formula; symmetry; system; theory; remark; formation energy [eV]
tetragonal SnGe2Si5; P-42m; neutral Sn self-interstitial, 32-atom cell, from the pure elements; HSE06; doubtful: it includes the strain energy of another functional's geometry; 4.71
monoclinic intermetallic Nb3Ru5Co2Ag2; Pm; neutral Nb antisite on the Co site (next to 1 Co, 4 Nb and 7 Ru), 24-atom cell, from the pure elements; PBEsol; -; 0.90
hexagonal Sc3Sb2Te; P6_3/mmc; neutral Te antisite on the Sc site (next to 6 Sb), 48-atom cell, from the pure elements; LDA; doubtful: it includes the strain energy of another functional's geometry; 4.47
rhombohedral intermetallic SrCa8Pd6; R-3; neutral Sr self-interstitial, 30-atom cell, from the pure elements; PET-OMat-S (machine-learned potential); -; 0.55
tetragonal intermetallic Sr3Ir4Sn4; I-42m; neutral Sn antisite on the Sr site, 33-atom cell, from the pure elements; HSE06; doubtful: it includes the strain energy of another functional's geometry; 2.48
VW; Pm-3m; neutral W vacancy, 32-atom cell, W-rich; r2SCAN+D3(BJ); -; 4.07
rhombohedral In7P3As4; R3m; neutral P vacancy defect (site 1 of 3), 42-atom cell, from the pure elements; HSE06; doubtful: it includes the strain energy of another functional's geometry; 3.05
cubic intermetallic SrPd4In; F-43m; neutral Pd antisite on the Sr site, 24-atom cell, from the pure elements; BEEF-vdW; -; 2.33